At the r2SCAN0 level, monoclinic H2 K1 O3 P1 S1 (space group Cm) shows a formation energy of -1.67 eV/atom.